{"formula": "monoclinic HfO2", "sg": "P21/c", "case": "interstitial C, net spin 0 μB at charge +2 and 1 μB at charge +1", "xc": "r2SCAN meta-GGA", "remark": "the host also self-traps holes; such values missed their lab check", "free-to-bound emission linewidth at 0 K (hole capture in charge state +1) [eV]": 0.64}
{"formula": "4H-SiC", "sg": "P63mc", "case": "interstitial B, net spin 1 μB at charge 0 and 0 μB at charge -1", "xc": "DD-r2SCAN", "remark": "one charge is never the lowest (negative U); such values missed their lab check", "free-to-bound emission linewidth at 0 K (hole capture in charge state -1) [eV]": 0.40}
{"formula": "α-gallium nitride", "case": "Si_{Ga}–V_{N} complex, M_tot = 1 μ_B at q = +1, M_tot = 0 μ_B at q = 0", "xc": "r2SCAN meta-GGA", "remark": "a lower electronic state was found; the pair isn't bound at some charges; such values missed their lab check", "free-to-bound emission linewidth at 0 K (hole capture in charge state 0) [eV]": 0.38}
{"formula": "diamond cubic silicon", "sg": "Fd-3m", "case": "Rh_{Si}, M_tot = 1 μ_B at q = 0, M_tot = 0 μ_B at q = -1", "xc": "DD-r2SCAN", "remark": "such values missed their lab check", "free-to-bound emission linewidth at 0 K (hole capture in charge state -1) [eV]": 0.13}
{"formula": "β-silicon nitride", "sg": "P63/m", "case": "Ge_{Si}–V_{N} complex, 3-coordinate N site, mean N–Si bond length 1.73 Å, spin-only moments 0 μB (charge +1) and 1 μB (charge 0), charge +1 in a higher-lying local minimum", "xc": "DD-r2SCAN", "remark": "such values missed their lab check", "0 K emission peak width (FWHM) for capture of a CBM electron by the +1 charge state [eV]": 0.61, "free-to-bound emission linewidth at 0 K (hole capture in charge state 0) [eV]": 0.55}
{"formula": "zinc-blende SiGe", "case": "Y_{Si}, ordered-alloy cell, N↑ − N↓ equivalent to 1 μB with defect charge 0 and 0 μB with defect charge -1", "xc": "HSE06 hybrid DFT", "remark": "such values missed their lab check", "0 K emission peak width (FWHM) for capture of a CBM electron by the 0 charge state [eV]": 0.08, "free-to-bound emission linewidth at 0 K (hole capture in charge state -1) [eV]": 0.10}
{"formula": "alpha-quartz silica", "case": "Hg_{Si}, M_tot = 1 μ_B at q = +1, M_tot = 0 μ_B at q = 0", "xc": "HSE06 hybrid DFT", "remark": "it has rearranged away from the named sites; the same atoms are lower as another defect; such values missed their lab check", "0 K emission peak width (FWHM) for capture of a CBM electron by the +1 charge state [eV]": 0.61}